Calculated properties

crystal	space group	system	method	result	expt.
SrSn2S3 (strontium tin sulfide)	I4/mmm	-	r2SCAN meta-GGA	reflectivity at 589 nm 44.35 %; optical constant n at 589 nm 4.009; absorption index k at 589 nm 1.930; optical constant n at 193 nm 1.616; absorption index k at 193 nm 1.519	-
LiSr2NS	P4/mmm	on the lattice of LiCa2NS	r2SCAN meta-GGA	reflectivity at 589 nm 20.09 %; optical constant n at 589 nm 2.564; absorption index k at 589 nm 0.366; optical constant n at 193 nm 1.990; absorption index k at 193 nm 1.231	-
Be4TeO3	Amm2	-	SOGGA11-X	reflectivity at 589 nm 13.79 %; optical constant n at 589 nm 2.181; absorption index k at 589 nm 0.000; optical constant n at 193 nm 2.670; absorption index k at 193 nm 0.233	-
NaCuAl2O4	R-3m	1 + 1 superlattice	WC	reflectivity at 589 nm 13.37 %; optical constant n at 589 nm 2.152; absorption index k at 589 nm 0.034; optical constant n at 193 nm 1.925; absorption index k at 193 nm 0.428	-
CaMg2NAs	P4/mmm	-	DFT-LDA	reflectivity at 589 nm 36.48 %; optical constant n at 589 nm 3.787; absorption index k at 589 nm 0.966; optical constant n at 193 nm 1.468; absorption index k at 193 nm 1.905	-
SnSe2	P63/mmc	-	rVV10	reflectivity at 589 nm 37.72 %; optical constant n at 589 nm 2.059; optical constant n at 193 nm 0.814; absorption index k at 193 nm 1.839	SnSe2 (P-3m1): refractive index 3.26 (in the basal plane)
B5N3P2	Imm2	-	DFT (PBEsol)	reflectivity at 589 nm 23.86 %; optical constant n at 589 nm 2.909; absorption index k at 589 nm 0.047; optical constant n at 193 nm 3.442; absorption index k at 193 nm 1.630	-